Computed values

A Cl atom (bonded to 3 Cu of the surface) of reacted SiCl4 (split into Cl3Si (on Cu) and Cl (on Cu)) on pristine copper (111) substrate (adsorption density 1.14 nm⁻²) was studied in PBEsol ΔSCF on r²SCAN+rVV10 geometries (remark: not checked against measurements; other products may be lower), where its Cl 2p3/2 BE shift (after adding the work function of the surface without adsorbates, reference: Cl attached to Si in SiCl4 vapor) equals -3.38 eV.
Within r²SCAN ΔSCF on r²SCAN+rVV10 geometries, a Cl atom (in AlClHO; bonded to Al) of the adsorbed product of the step O-AlCl2* + H2O → O-AlCl(OH)* + HCl (earlier: AlCl3 monomer binds at O-H and loses Cl as HCl) on (101) face of alpha-cristobalite SiO2 carrying 4.9 hydroxyls per square nanometre as single silanols (adsorption density 0.61 nm⁻²) (remark: not checked against measurements; the product may have lower forms) is found to have a Cl 2p3/2 binding energy shift relative to Cl bonded to Al in gas-phase AlCl3 of -1.30 eV, an initial-state contribution to the Cl 2p3/2 core-level shift relative to Cl bonded to Al in gas-phase AlCl3 of -0.74 eV and a Cl 2p3/2 final-state shift (screening part only) vs. Al-bonded Cl in AlCl3(g) of -0.56 eV.